formula & symmetry & case & theory & remark & result \\
\hline
cubic NbRu2Ti & Fm-3m & - & r²SCAN & - & average DOS within approximately ±0.2 eV of the Fermi level 0.961 states/eV per atom; mean magnitude of the group velocity on the Fermi surface 3.179 10⁵ m/s; Drude ħω_p (rms average over x, y and z) 4.617 eV; ρ0λ averaged over transport directions 10.63 10⁻¹⁶ Ω m² \\
trigonal Ni2Ga2Sn & P-3m1 & - & r²SCAN & - & average DOS within approximately ±0.2 eV of the Fermi level 0.252 states/eV per atom; Drude ħω_p (rms average over x, y and z) 5.192 eV; free-carrier plasma energy in the ab plane 5.569 eV; c-axis Drude plasma frequency 4.341 eV; ρ0λ averaged over transport directions 14.66 10⁻¹⁶ Ω m²; resistivity–mean free path product in the basal plane 12.95 10⁻¹⁶ Ω m² \\
Ni2CuSn & P63/mmc & - & r²SCAN & - & average DOS within approximately ±0.2 eV of the Fermi level 0.610 states/eV per atom \\
hexagonal TaNiSi & P-62m & on the lattice of ZrNiSi & mBEEF & - & average DOS within approximately ±0.2 eV of the Fermi level 0.776 states/eV per atom \\
orthorhombic Ir2Pt & Immm & on the lattice of Ir2Ni & r2SCAN+SOC & - & average DOS within approximately ±0.2 eV of the Fermi level 0.933 states/eV per atom; mean magnitude of the group velocity on the Fermi surface 5.281 10⁵ m/s \\
BaPt2As & I-42d & -2% uniaxial strain along [110] & r2SCAN+SOC & doubtful & average DOS within approximately ±0.2 eV of the Fermi level 0.307 states/eV per atom \\
omega-Mo & - & - & GAM & - & average DOS within approximately ±0.2 eV of the Fermi level 1.455 states/eV per atom; mean magnitude of the group velocity on the Fermi surface 3.606 10⁵ m/s \\
AuCu I & - & -2% uniaxial strain along [100] & LDA & - & average DOS within approximately ±0.2 eV of the Fermi level 0.234 states/eV per atom; mean magnitude of the group velocity on the Fermi surface 12.17 10⁵ m/s \\
tetragonal HfAg5 & P4/mmm & +2% biaxial strain in the (001) plane & r2SCAN+SOC & - & average DOS within approximately ±0.2 eV of the Fermi level 0.572 states/eV per atom; mean in-plane stress (negative in compression) 1.113 GPa \\
trigonal Nb2WRuC4 & P3m1 & - & r²SCAN & - & average DOS within approximately ±0.2 eV of the Fermi level 0.413 states/eV per atom \\
cubic CaLaZn4 & F-43m & - & HSE06 & - & average DOS within approximately ±0.2 eV of the Fermi level 0.385 states/eV per atom \\
orthorhombic MnCo2Sn3 & Cmmm & - & HSE06 & doubtful: it relaxed to a cell whose proportions differ from the given one's by over 8% & average DOS within approximately ±0.2 eV of the Fermi level 0.272 states/eV per atom; spin polarisation of the electronic states near the Fermi level 23.81 %; largest local magnetic moment (spin contribution) 4.038 Bohr magnetons \\
YAu2Si2 & I4/mmm & on the lattice of YCu2Si2 & r2SCAN+rVV10 & - & average DOS within approximately ±0.2 eV of the Fermi level 0.174 states/eV per atom \\
monoclinic BaPtAs2 & P2/m & - & optB88-vdW & - & average DOS within approximately ±0.2 eV of the Fermi level 0.129 states/eV per atom \\
tetragonal LuSc2InN & P4/mmm & - & r2SCAN+D3(BJ)-ATM & - & average DOS within approximately ±0.2 eV of the Fermi level 0.446 states/eV per atom \\
orthorhombic Hf2MoTiN2 & Amm2 & - & r²SCAN & - & average DOS within approximately ±0.2 eV of the Fermi level 0.482 states/eV per atom; Drude ħω_p (rms average over x, y and z) 3.499 eV; ρ0λ averaged over transport directions 15.80 10⁻¹⁶ Ω m² \\
trigonal VTaCSe2 & P3m1 & +1.5% biaxial strain in the (11-20) plane, other dimensions held & r2SCAN+SOC & - & average DOS within approximately ±0.2 eV of the Fermi level 0.231 states/eV per atom \\
Si3Ni2 & I4/mmm & - & PBEsol & - & average DOS within approximately ±0.2 eV of the Fermi level 0.399 states/eV per atom; isotropic shear modulus μ (Hill approximation) 59.67 GPa; E_Hill 159.0 GPa; Poisson's ratio (Voigt–Reuss–Hill average) 0.333; polycrystalline longitudinal elastic wave velocity vl 6.508 km s⁻¹; transverse sound velocity vt of the polycrystalline aggregate 3.259 km s⁻¹ \\
trigonal Zr3NbGa2C2 & P3m1 & - & WC & - & average DOS within approximately ±0.2 eV of the Fermi level 0.366 states/eV per atom \\
orthorhombic MgRuGa & Cmcm & - & WC & - & average DOS within approximately ±0.2 eV of the Fermi level 0.473 states/eV per atom \\
hexagonal AlB2 & P6/mmm & +2.4% uniaxial strain along [11-20] & PBEsol & - & average DOS within approximately ±0.2 eV of the Fermi level 0.124 states/eV per atom; E(ε) − E(0) 8.155 meV per atom; applied uniaxial stress (σ > 0 for tension) 12.39 GPa \\
orthorhombic Au4AgSn3 & Pmm2 & +2% uniaxial strain along [001] & PBEsol & - & average DOS within approximately ±0.2 eV of the Fermi level 0.383 states/eV per atom \\
tetragonal Ba2TiTaO6 & P4/mmm & - & r²SCAN & - & average DOS within approximately ±0.2 eV of the Fermi level 0.232 states/eV per atom; isotropic shear modulus μ (Hill approximation) 111.5 GPa; E_Hill 277.6 GPa; C11 350.2 GPa; C12 106.9 GPa; C13 101.5 GPa \\
cubic Cu3PSe4 & P-43m & -0.5% biaxial strain in the (001) plane & r²SCAN & - & average DOS within approximately ±0.2 eV of the Fermi level 0.318 states/eV per atom; E(ε) − E(0) 0.226 meV per atom; mean in-plane stress (negative in compression) -0.384 GPa \\
TiPt2Se4Te2 & P-3m1 & -2% uniaxial strain along [11-20] & r2SCAN+D3(BJ) & - & average DOS within approximately ±0.2 eV of the Fermi level 0.293 states/eV per atom; spin polarisation of the electronic states near the Fermi level 59.64 %; largest local magnetic moment (spin contribution) 0.257 Bohr magnetons; E(ε) − E(0) 3.065 meV per atom; applied uniaxial stress (σ > 0 for tension) -2.152 GPa \\
cubic WMnRuAl & F-43m & - & HSE06 & - & average DOS within approximately ±0.2 eV of the Fermi level 0.065 states/eV per atom; isotropic shear modulus μ (Hill approximation) 164.7 GPa; E_Hill 412.2 GPa; C11 487.0 GPa; C12 171.4 GPa; C44 169.4 GPa \\
In4SSe5 & C2/m & - & PBEsol & - & average DOS within approximately ±0.2 eV of the Fermi level 0.103 states/eV per atom \\
orthorhombic NbCr3 & Immm & on the lattice of VCr3 & HSE06 & - & average DOS within approximately ±0.2 eV of the Fermi level 0.448 states/eV per atom; mean magnitude of the group velocity on the Fermi surface 6.551 10⁵ m/s \\
tetragonal Sc2Ag3 & I4/mmm & - & HSE06 & - & average DOS within approximately ±0.2 eV of the Fermi level 0.446 states/eV per atom; isotropic shear modulus μ (Hill approximation) 38.87 GPa; E_Hill 101.7 GPa; C11 115.3 GPa; C12 81.08 GPa; C13 69.17 GPa \\
trigonal Pd3AgCu2 & P-3m1 & +2.4% shear strain between [11-20] and [0001] & vdW-DF-cx & - & average DOS within approximately ±0.2 eV of the Fermi level 0.473 states/eV per atom \\
CuZn3Te4 & P-43m & - & HSE06 & doubtful: the k-mesh, or the interpolation on it, may be too coarse & average DOS within approximately ±0.2 eV of the Fermi level 0.382 states/eV per atom \\
PdCu2 & C2/m & +1.2% uniaxial strain along [100] & r2SCAN+D3(BJ)-ATM & - & average DOS within approximately ±0.2 eV of the Fermi level 0.319 states/eV per atom; E(ε) − E(0) 0.442 meV per atom; applied uniaxial stress (σ > 0 for tension) 1.034 GPa \\